{"compound": "hexagonal LaZn3P3", "space_group": "P6_3/mmc, hexagonal", "method": "PBE", "ΔEf [eV/atom]": -0.64}
{"compound": "rhombohedral Li2B2O3F2", "space_group": "R32, rhombohedral", "method": "r2SCAN", "ΔEf [eV/atom]": -2.75}
{"compound": "orthorhombic gallium monoiodide", "space_group": "Pnma, orthorhombic", "method": "HSE06", "calculated energy gap [eV]": 2.03}
{"compound": "elpasolite Rb2KYF6", "space_group": "Fm-3m, cubic", "method": "PBE", "ΔEf [eV/atom]": -3.30}
{"compound": "rock salt rubidium bromide", "space_group": "Fm-3m, cubic", "method": "G0W0 with spin-orbit coupling", "calculated energy gap [eV]": 7.24, "expt.": "band gap = 7.4 eV (rocksalt)"}
{"compound": "monoclinic VB3O6", "space_group": "C2/c, monoclinic", "method": "r2SCAN+U", "volume per atom [Å3/atom]": 10.9}
{"compound": "KNaSnSb2", "space_group": "I-4m2", "method": "HSEsol", "ΔEf [eV/atom]": -0.32}
{"compound": "orthorhombic NaPbSbTe3", "space_group": "Pmn2_1, orthorhombic", "method": "r2SCAN+rVV10", "magnetic moment [μB per atom]": 0.00}
{"compound": "tetragonal Rb2BaCl4", "space_group": "I-42d, tetragonal", "method": "PBE", "ΔEf [eV/atom]": -2.24}
{"compound": "Na3Au5Si2", "space_group": "P-3m1", "method": "r2SCAN", "ΔEf [eV/atom]": -0.23}
{"compound": "LaFeSb2", "space_group": "P4/nmm", "method": "r2SCAN", "volume per atom [Å3/atom]": 25.5}
{"compound": "CsBaCuC4", "space_group": "R3m", "method": "HSE06", "calculated energy gap [eV]": 4.18}